Computed values

At the r2SCAN on HSE06 geometries level, a Mg–Hf defect pair (Mg_Ga–Hf_Ga) in β-gallium sesquioxide (#12) (charge +1, spin 1/2, on the Ga site with 6 O at a mean 2.00 Å and the Ga site with 6 O at a mean 2.00 Å, about C1 symmetry, nucleus: Ga with 4 O at 1.81 to 1.92 Å, 1.92 Å from the atom with the most spin) shows a ⁶⁹Ga nuclear quadrupole coupling eQV_zz/h of 29.5 MHz and a spin density integrated over the atom's Voronoi cell of -0.006 electrons. At the PBEsol on HSE06 geometries level, a Pt interstitial defect (Ptᵢ) in gallium mononitride (GaN) (charge +1, spin 1/2, about C1 symmetry, nucleus: Ga with 4 N at 1.89 to 2.05 Å and 1 Pt at 2.48 Å, 2.48 Å from the atom with the most spin) shows a ⁶⁹Ga nuclear quadrupole coupling eQV_zz/h of -29.5 MHz and a spin density integrated over the atom's Voronoi cell of 0.008 electrons.